{"compound": "RuCo2PtSi8", "space_group": "P4/mmm", "method": "GGA-PBEsol", "electronic density of states near the Fermi level (within about 0.4 eV) [states/eV per atom]": 0.335}
{"compound": "B1 zinc(II) oxide", "system": "+4.5% (001) biaxial strain, out-of-plane dimension fixed", "method": "PET-OMAD-S (machine-learned potential)", "total energy per atom referenced to zero strain [meV per atom]": 39.92, "half-trace of the in-plane stress tensor (compression negative) [GPa]": 13.29}
{"compound": "ordered Zr₀.₂₅Ti₀.₇₅Si", "space_group": "Pm", "method": "GGA-PBE", "electronic density of states near the Fermi level (within about 0.2 eV) [states/eV per atom]": 0.313}
{"compound": "Ta₆NbC₇", "space_group": "Immm", "system": "-1% (010) biaxial strain", "method": "r²SCAN", "electronic density of states near the Fermi level (within about 0.4 eV) [states/eV per atom]": 0.301, "total energy per atom referenced to zero strain [meV per atom]": 6.161, "half-trace of the in-plane stress tensor (compression negative) [GPa]": -9.148}